Computed values

Within LAK + Boltzmann transport with a constant relaxation time, NRe2 (No. 194) (r2SCAN lattice parameters and atomic positions) (remark: the same calculation in r2SCAN missed its lab check on Hall coefficients for a constant mean free path) is found to have an ordinary Hall coefficient for B ∥ a and ω_cτ ≪ 1 at 295 K (R_H < 0 for electrons) of -1.53 ×10⁻¹⁰ m³/C, an ordinary Hall resistivity per unit field ρ_H/B at 295 K for weak B along c (negative for electron-like conduction) of -2.25 ×10⁻¹⁰ m³/C and a low-field ordinary Hall constant at 295 K, averaged over field directions (positive if hole-like) of -1.77 ×10⁻¹⁰ m³/C. NiAs-type BiPt (r2SCAN lattice parameters and atomic positions) was studied in PBEsol + Boltzmann transport with a constant mean free path (remark: the same calculation in r2SCAN missed its lab check), where its ordinary Hall coefficient for B ∥ a and ω_cτ ≪ 1 at 295 K (R_H < 0 for electrons) equals -1.21 ×10⁻¹⁰ m³/C, its ordinary Hall resistivity per unit field ρ_H/B at 295 K for weak B along c (negative for electron-like conduction) equals -1.39 ×10⁻¹⁰ m³/C and its low-field ordinary Hall constant at 295 K, averaged over field directions (positive if hole-like) equals -1.27 ×10⁻¹⁰ m³/C. GeRhZr (No. 62) (geometry optimized at the r²SCAN level, axis convention b < a < c) was studied in PBEsol + Boltzmann transport with a constant mean free path (remark: the same calculation in r2SCAN missed its lab check), where its ordinary Hall coefficient for B ∥ a and ω_cτ ≪ 1 at 295 K (R_H < 0 for electrons) equals -0.902 ×10⁻¹⁰ m³/C, its ordinary low-field Hall coefficient R_H for B ∥ b at 295 K (negative for electrons) equals 1.86 ×10⁻¹⁰ m³/C, its ordinary Hall resistivity per unit field ρ_H/B at 295 K for weak B along c (negative for electron-like conduction) equals 1.80 ×10⁻¹⁰ m³/C and its low-field ordinary Hall constant at 295 K, averaged over field directions (positive if hole-like) equals 0.920 ×10⁻¹⁰ m³/C. Co2HfSi2 (No. 139) (r2SCAN lattice parameters and atomic positions) was studied in LAK + Boltzmann transport with a constant relaxation time (remark: the same calculation in r2SCAN missed its lab check on Hall coefficients for a constant mean free path; a component's sign depends on the scattering that is assumed), where its ordinary Hall coefficient for B ∥ a and ω_cτ ≪ 1 at 295 K (R_H < 0 for electrons) equals 1.44 ×10⁻¹⁰ m³/C, its ordinary Hall resistivity per unit field ρ_H/B at 295 K for weak B along c (negative for electron-like conduction) equals 1.26 ×10⁻¹⁰ m³/C and its low-field ordinary Hall constant at 295 K, averaged over field directions (positive if hole-like) equals 1.38 ×10⁻¹⁰ m³/C. CsCu4Se3 (No. 123) (r2SCAN lattice parameters and atomic positions) was studied in LAK + Boltzmann transport with a constant mean free path (remark: the same calculation in r2SCAN missed its lab check; so anisotropic that a polycrystal's value can lie far from the mean), where its ordinary Hall coefficient for B ∥ a and ω_cτ ≪ 1 at 295 K (R_H < 0 for electrons) equals 11.7 ×10⁻¹⁰ m³/C, its ordinary Hall resistivity per unit field ρ_H/B at 295 K for weak B along c (negative for electron-like conduction) equals 8.48 ×10⁻¹⁰ m³/C and its low-field ordinary Hall constant at 295 K, averaged over field directions (positive if hole-like) equals 10.6 ×10⁻¹⁰ m³/C. AsCu2 (No. 129) (r2SCAN lattice parameters and atomic positions) was studied in HSE06 + Boltzmann transport with a constant relaxation time (remark: the same calculation in r2SCAN missed its lab check on Hall coefficients for a constant mean free path), where its ordinary Hall coefficient for B ∥ a and ω_cτ ≪ 1 at 295 K (R_H < 0 for electrons) equals 0.380 ×10⁻¹⁰ m³/C, its ordinary Hall resistivity per unit field ρ_H/B at 295 K for weak B along c (negative for electron-like conduction) equals 1.26 ×10⁻¹⁰ m³/C and its low-field ordinary Hall constant at 295 K, averaged over field directions (positive if hole-like) equals 0.675 ×10⁻¹⁰ m³/C. SrGe2 (P-3m1) (r2SCAN structure) was studied in LAK + Boltzmann transport with a constant relaxation time (remark: the same calculation in r2SCAN missed its lab check on Hall coefficients for a constant mean free path; the mean Hall coefficient's sign depends on the scattering that is assumed; so anisotropic that a polycrystal's value can lie far from the mean), where its ordinary Hall coefficient for B ∥ a and ω_cτ ≪ 1 at 295 K (R_H < 0 for electrons) equals 130 ×10⁻¹⁰ m³/C, its ordinary Hall resistivity per unit field ρ_H/B at 295 K for weak B along c (negative for electron-like conduction) equals 40.4 ×10⁻¹⁰ m³/C and its low-field ordinary Hall constant at 295 K, averaged over field directions (positive if hole-like) equals 100 ×10⁻¹⁰ m³/C. WC-type NTa (r2SCAN lattice parameters and atomic positions) was studied in LAK + Boltzmann transport with a constant relaxation time (remark: the same calculation in r2SCAN missed its lab check on Hall coefficients for a constant mean free path; its Fermi surface is small, so slight doping could change this greatly), where its ordinary Hall coefficient for B ∥ a and ω_cτ ≪ 1 at 295 K (R_H < 0 for electrons) equals 585 ×10⁻¹⁰ m³/C, its ordinary Hall resistivity per unit field ρ_H/B at 295 K for weak B along c (negative for electron-like conduction) equals 479 ×10⁻¹⁰ m³/C and its low-field ordinary Hall constant at 295 K, averaged over field directions (positive if hole-like) equals 550 ×10⁻¹⁰ m³/C. Rh2Si2Y (No. 139) (r2SCAN lattice parameters and atomic positions) was studied in LAK + Boltzmann transport with a constant mean free path (remark: the same calculation in r2SCAN missed its lab check), where its ordinary Hall coefficient for B ∥ a and ω_cτ ≪ 1 at 295 K (R_H < 0 for electrons) equals 4.50 ×10⁻¹⁰ m³/C, its ordinary Hall resistivity per unit field ρ_H/B at 295 K for weak B along c (negative for electron-like conduction) equals 3.63 ×10⁻¹⁰ m³/C and its low-field ordinary Hall constant at 295 K, averaged over field directions (positive if hole-like) equals 4.21 ×10⁻¹⁰ m³/C. BRuTa (No. 51) (r²SCAN geometry, b < c < a setting) was studied in r²SCAN+SOC + Boltzmann transport with a constant mean free path (remark: the same calculation in r2SCAN missed its lab check; a component's sign depends on the scattering that is assumed; so anisotropic that a polycrystal's value can lie far from the mean), where its ordinary Hall coefficient for B ∥ a and ω_cτ ≪ 1 at 295 K (R_H < 0 for electrons) equals -1.24 ×10⁻¹⁰ m³/C, its ordinary low-field Hall coefficient R_H for B ∥ b at 295 K (negative for electrons) equals -8.25 ×10⁻¹⁰ m³/C, its ordinary Hall resistivity per unit field ρ_H/B at 295 K for weak B along c (negative for electron-like conduction) equals -2.66 ×10⁻¹⁰ m³/C and its low-field ordinary Hall constant at 295 K, averaged over field directions (positive if hole-like) equals -4.05 ×10⁻¹⁰ m³/C. 1T-NiTe2 (No. 164) (r2SCAN lattice parameters and atomic positions) was studied in LAK + Boltzmann transport with a constant mean free path (remark: the same calculation in r2SCAN missed its lab check; without dispersion, so weakly bound layers or chains may lie too far apart; a component's sign depends on the scattering that is assumed), where its ordinary Hall coefficient for B ∥ a and ω_cτ ≪ 1 at 295 K (R_H < 0 for electrons) equals -3.39 ×10⁻¹⁰ m³/C, its ordinary Hall resistivity per unit field ρ_H/B at 295 K for weak B along c (negative for electron-like conduction) equals -3.37 ×10⁻¹⁰ m³/C and its low-field ordinary Hall constant at 295 K, averaged over field directions (positive if hole-like) equals -3.38 ×10⁻¹⁰ m³/C. Within HSE06 + Boltzmann transport with a constant mean free path, CsCl-type PdSc (r2SCAN lattice parameters and atomic positions) (remark: the same calculation in r2SCAN missed its lab check) is found to have an initial slope dρ_H/dB of the ordinary Hall resistivity at 295 K (negative if electron-like) of -0.403 ×10⁻¹⁰ m³/C. LiRuIn2 (Fm-3m) (r2SCAN structure) was studied in PBEsol + Boltzmann transport with a constant mean free path (remark: the same calculation in r2SCAN missed its lab check; the mean Hall coefficient's sign depends on the scattering that is assumed), where its initial slope dρ_H/dB of the ordinary Hall resistivity at 295 K (negative if electron-like) equals -0.564 ×10⁻¹⁰ m³/C. Within HSE06 + Boltzmann transport with a constant relaxation time, Li2Ni12P7 (No. 174) (r2SCAN lattice parameters and atomic positions) (remark: the same calculation in r2SCAN missed its lab check on Hall coefficients for a constant mean free path; a component's sign depends on the scattering that is assumed; so anisotropic that a polycrystal's value can lie far from the mean) is found to have an ordinary Hall coefficient for B ∥ a and ω_cτ ≪ 1 at 295 K (R_H < 0 for electrons) of 5.40 ×10⁻¹⁰ m³/C, an ordinary Hall resistivity per unit field ρ_H/B at 295 K for weak B along c (negative for electron-like conduction) of -1.87 ×10⁻¹⁰ m³/C and a low-field ordinary Hall constant at 295 K, averaged over field directions (positive if hole-like) of 2.97 ×10⁻¹⁰ m³/C. Within LAK + Boltzmann transport with a constant mean free path, Hf5Si3 (No. 193) (r2SCAN lattice parameters and atomic positions) (remark: the same calculation in r2SCAN missed its lab check; the mean Hall coefficient's sign depends on the scattering that is assumed) is found to have an ordinary Hall coefficient for B ∥ a and ω_cτ ≪ 1 at 295 K (R_H < 0 for electrons) of -1.62 ×10⁻¹⁰ m³/C, an ordinary Hall resistivity per unit field ρ_H/B at 295 K for weak B along c (negative for electron-like conduction) of -1.37 ×10⁻¹⁰ m³/C and a low-field ordinary Hall constant at 295 K, averaged over field directions (positive if hole-like) of -1.54 ×10⁻¹⁰ m³/C. Within HSE06 + Boltzmann transport with a constant relaxation time, AgLuSn (No. 189) (r2SCAN lattice parameters and atomic positions) (remark: the same calculation in r2SCAN missed its lab check on Hall coefficients for a constant mean free path; so anisotropic that a polycrystal's value can lie far from the mean) is found to have an ordinary Hall coefficient for B ∥ a and ω_cτ ≪ 1 at 295 K (R_H < 0 for electrons) of -23.4 ×10⁻¹⁰ m³/C, an ordinary Hall resistivity per unit field ρ_H/B at 295 K for weak B along c (negative for electron-like conduction) of 88.8 ×10⁻¹⁰ m³/C and a low-field ordinary Hall constant at 295 K, averaged over field directions (positive if hole-like) of 14.0 ×10⁻¹⁰ m³/C. NiP (No. 61) (structure optimized with r2SCAN, axes chosen so that b > c > a) was studied in LAK + Boltzmann transport with a constant mean free path (remark: the same calculation in r2SCAN missed its lab check; the mean Hall coefficient's sign depends on the scattering that is assumed), where its ordinary Hall coefficient for B ∥ a and ω_cτ ≪ 1 at 295 K (R_H < 0 for electrons) equals 8.67 ×10⁻¹⁰ m³/C, its ordinary low-field Hall coefficient R_H for B ∥ b at 295 K (negative for electrons) equals 1.67 ×10⁻¹⁰ m³/C, its ordinary Hall resistivity per unit field ρ_H/B at 295 K for weak B along c (negative for electron-like conduction) equals -9.93 ×10⁻¹⁰ m³/C and its low-field ordinary Hall constant at 295 K, averaged over field directions (positive if hole-like) equals 0.135 ×10⁻¹⁰ m³/C. Within r²SCAN + Boltzmann transport with a constant mean free path, Rh5Si3 (Pbam) (r2SCAN structure, axes c < a < b) (remark: this method missed its lab check) is found to have an ordinary Hall coefficient for B ∥ a and ω_cτ ≪ 1 at 295 K (R_H < 0 for electrons) of 2.38 ×10⁻¹⁰ m³/C, an ordinary low-field Hall coefficient R_H for B ∥ b at 295 K (negative for electrons) of 2.83 ×10⁻¹⁰ m³/C, an ordinary Hall resistivity per unit field ρ_H/B at 295 K for weak B along c (negative for electron-like conduction) of 0.136 ×10⁻¹⁰ m³/C and a low-field ordinary Hall constant at 295 K, averaged over field directions (positive if hole-like) of 1.78 ×10⁻¹⁰ m³/C. Within r²SCAN + Boltzmann transport with a constant mean free path, rock-salt BiLu (r2SCAN lattice parameters and atomic positions) (remark: this method missed its lab check; without dispersion, so weakly bound layers or chains may lie too far apart; the mean Hall coefficient's sign depends on the scattering that is assumed; the bands' parts of the mean Hall coefficient nearly cancel, so unequal scattering could change even its sign) is found to have an initial slope dρ_H/dB of the ordinary Hall resistivity at 295 K (negative if electron-like) of -10.4 ×10⁻¹⁰ m³/C. PdSiZr (No. 62) (geometry optimized at the r²SCAN level, axis convention b < a < c) was studied in PBEsol + Boltzmann transport with a constant mean free path (remark: the same calculation in r2SCAN missed its lab check), where its ordinary Hall coefficient for B ∥ a and ω_cτ ≪ 1 at 295 K (R_H < 0 for electrons) equals -176 ×10⁻¹⁰ m³/C, its ordinary low-field Hall coefficient R_H for B ∥ b at 295 K (negative for electrons) equals 70.9 ×10⁻¹⁰ m³/C, its ordinary Hall resistivity per unit field ρ_H/B at 295 K for weak B along c (negative for electron-like conduction) equals 51.1 ×10⁻¹⁰ m³/C and its low-field ordinary Hall constant at 295 K, averaged over field directions (positive if hole-like) equals -18.0 ×10⁻¹⁰ m³/C. NbNiSi (No. 62) (geometry optimized at the r²SCAN level, axis convention b < a < c) was studied in LAK + Boltzmann transport with a constant relaxation time (remark: the same calculation in r2SCAN missed its lab check on Hall coefficients for a constant mean free path; a component's sign depends on the scattering that is assumed), where its ordinary Hall coefficient for B ∥ a and ω_cτ ≪ 1 at 295 K (R_H < 0 for electrons) equals -6.28 ×10⁻¹⁰ m³/C, its ordinary low-field Hall coefficient R_H for B ∥ b at 295 K (negative for electrons) equals -2.94 ×10⁻¹⁰ m³/C, its ordinary Hall resistivity per unit field ρ_H/B at 295 K for weak B along c (negative for electron-like conduction) equals -5.59 ×10⁻¹⁰ m³/C and its low-field ordinary Hall constant at 295 K, averaged over field directions (positive if hole-like) equals -4.94 ×10⁻¹⁰ m³/C. Within PBEsol + Boltzmann transport with electron-phonon scattering, LuRu (No. 221) (remark: the same calculation in r2SCAN missed its lab check on Hall coefficients for a constant mean free path) is found to have an initial slope dρ_H/dB of the ordinary Hall resistivity at 295 K (negative if electron-like) of 1.15 ×10⁻¹⁰ m³/C and a 295 K carrier Hall mobility (phonon scattering only) of 12 cm2/V·s. Within r²SCAN + Boltzmann transport with a constant mean free path, Ga2Sr (No. 191) (r2SCAN lattice parameters and atomic positions) (remark: this method missed its lab check; the mean Hall coefficient's sign depends on the scattering that is assumed; the bands' parts of the mean Hall coefficient nearly cancel, so unequal scattering could change even its sign; so anisotropic that a polycrystal's value can lie far from the mean) is found to have an ordinary Hall coefficient for B ∥ a and ω_cτ ≪ 1 at 295 K (R_H < 0 for electrons) of -5.16 ×10⁻¹⁰ m³/C, an ordinary Hall resistivity per unit field ρ_H/B at 295 K for weak B along c (negative for electron-like conduction) of 10.5 ×10⁻¹⁰ m³/C and a low-field ordinary Hall constant at 295 K, averaged over field directions (positive if hole-like) of 0.064 ×10⁻¹⁰ m³/C. Within LAK + Boltzmann transport with a constant mean free path, B4V3 (No. 71) (structure optimized with r2SCAN, axes chosen so that c > b > a) (remark: the same calculation in r2SCAN missed its lab check) is found to have an ordinary Hall coefficient for B ∥ a and ω_cτ ≪ 1 at 295 K (R_H < 0 for electrons) of -2.22 ×10⁻¹⁰ m³/C, an ordinary low-field Hall coefficient R_H for B ∥ b at 295 K (negative for electrons) of -0.595 ×10⁻¹⁰ m³/C, an ordinary Hall resistivity per unit field ρ_H/B at 295 K for weak B along c (negative for electron-like conduction) of -1.44 ×10⁻¹⁰ m³/C and a low-field ordinary Hall constant at 295 K, averaged over field directions (positive if hole-like) of -1.42 ×10⁻¹⁰ m³/C. Within LAK + Boltzmann transport with a constant relaxation time, CuSr (No. 194) (r2SCAN lattice parameters and atomic positions) (remark: the same calculation in r2SCAN missed its lab check on Hall coefficients for a constant mean free path; without dispersion, so weakly bound layers or chains may lie too far apart) is found to have an ordinary Hall coefficient for B ∥ a and ω_cτ ≪ 1 at 295 K (R_H < 0 for electrons) of -3.57 ×10⁻¹⁰ m³/C, an ordinary Hall resistivity per unit field ρ_H/B at 295 K for weak B along c (negative for electron-like conduction) of 3.57 ×10⁻¹⁰ m³/C and a low-field ordinary Hall constant at 295 K, averaged over field directions (positive if hole-like) of -1.19 ×10⁻¹⁰ m³/C. Within HSE06 + Boltzmann transport with a constant mean free path, CaSb2 (No. 11) (geometry optimized at the r²SCAN level, axis convention b < a < c) (remark: the same calculation in r2SCAN missed its lab check; without dispersion, so weakly bound layers or chains may lie too far apart; a component's sign depends on the scattering that is assumed; so anisotropic that a polycrystal's value can lie far from the mean) is found to have a low-field ordinary Hall constant at 295 K, averaged over field directions (positive if hole-like) of 5.06 ×10⁻¹⁰ m³/C. D0a AlCu3 (structure optimized with r2SCAN, axes chosen so that b > c > a) was studied in PBEsol + Boltzmann transport with a constant relaxation time (remark: the same calculation in r2SCAN missed its lab check on Hall coefficients for a constant mean free path), where its ordinary Hall coefficient for B ∥ a and ω_cτ ≪ 1 at 295 K (R_H < 0 for electrons) equals 1.34 ×10⁻¹⁰ m³/C, its ordinary low-field Hall coefficient R_H for B ∥ b at 295 K (negative for electrons) equals 0.073 ×10⁻¹⁰ m³/C, its ordinary Hall resistivity per unit field ρ_H/B at 295 K for weak B along c (negative for electron-like conduction) equals 0.189 ×10⁻¹⁰ m³/C and its low-field ordinary Hall constant at 295 K, averaged over field directions (positive if hole-like) equals 0.533 ×10⁻¹⁰ m³/C. Within r²SCAN + Boltzmann transport with a constant mean free path, CuScSi (No. 62) (geometry optimized at the r²SCAN level, axis convention b < a < c) (remark: this method missed its lab check; the bands' parts of the mean Hall coefficient nearly cancel, so unequal scattering could change even its sign) is found to have an ordinary Hall coefficient for B ∥ a and ω_cτ ≪ 1 at 295 K (R_H < 0 for electrons) of 4.70 ×10⁻¹⁰ m³/C, an ordinary low-field Hall coefficient R_H for B ∥ b at 295 K (negative for electrons) of -1.95 ×10⁻¹⁰ m³/C, an ordinary Hall resistivity per unit field ρ_H/B at 295 K for weak B along c (negative for electron-like conduction) of 13.3 ×10⁻¹⁰ m³/C and a low-field ordinary Hall constant at 295 K, averaged over field directions (positive if hole-like) of 5.34 ×10⁻¹⁰ m³/C. Ru2Si (No. 62) (geometry optimized at the r²SCAN level, axis convention b < a < c) was studied in r²SCAN + Boltzmann transport with a constant relaxation time (remark: this method missed its lab check on Hall coefficients for a constant mean free path; a component's sign depends on the scattering that is assumed), where its ordinary Hall coefficient for B ∥ a and ω_cτ ≪ 1 at 295 K (R_H < 0 for electrons) equals 3.40 ×10⁻¹⁰ m³/C, its ordinary low-field Hall coefficient R_H for B ∥ b at 295 K (negative for electrons) equals 1.16 ×10⁻¹⁰ m³/C, its ordinary Hall resistivity per unit field ρ_H/B at 295 K for weak B along c (negative for electron-like conduction) equals 0.559 ×10⁻¹⁰ m³/C and its low-field ordinary Hall constant at 295 K, averaged over field directions (positive if hole-like) equals 1.71 ×10⁻¹⁰ m³/C. Within r²SCAN + Boltzmann transport with a constant mean free path, Pt5AlP (P4/mmm) (r2SCAN structure) (remark: this method missed its lab check; a component's sign depends on the scattering that is assumed) is found to have an ordinary Hall coefficient for B ∥ a and ω_cτ ≪ 1 at 295 K (R_H < 0 for electrons) of -0.962 ×10⁻¹⁰ m³/C, an ordinary Hall resistivity per unit field ρ_H/B at 295 K for weak B along c (negative for electron-like conduction) of 21.2 ×10⁻¹⁰ m³/C and a low-field ordinary Hall constant at 295 K, averaged over field directions (positive if hole-like) of 6.41 ×10⁻¹⁰ m³/C. Within HSE06 + Boltzmann transport with a constant relaxation time, RhIn3 (P42/mnm) (r2SCAN structure) (remark: the same calculation in r2SCAN missed its lab check on Hall coefficients for a constant mean free path; a component's sign depends on the scattering that is assumed) is found to have an ordinary Hall coefficient for B ∥ a and ω_cτ ≪ 1 at 295 K (R_H < 0 for electrons) of -3.10 ×10⁻¹⁰ m³/C, an ordinary Hall resistivity per unit field ρ_H/B at 295 K for weak B along c (negative for electron-like conduction) of -19.1 ×10⁻¹⁰ m³/C and a low-field ordinary Hall constant at 295 K, averaged over field directions (positive if hole-like) of -8.44 ×10⁻¹⁰ m³/C. LiGe (I41/amd) (r2SCAN structure) was studied in LAK + Boltzmann transport with a constant mean free path (remark: the same calculation in r2SCAN missed its lab check), where its ordinary Hall coefficient for B ∥ a and ω_cτ ≪ 1 at 295 K (R_H < 0 for electrons) equals 5.46 ×10⁻¹⁰ m³/C, its ordinary Hall resistivity per unit field ρ_H/B at 295 K for weak B along c (negative for electron-like conduction) equals 0.898 ×10⁻¹⁰ m³/C and its low-field ordinary Hall constant at 295 K, averaged over field directions (positive if hole-like) equals 3.94 ×10⁻¹⁰ m³/C.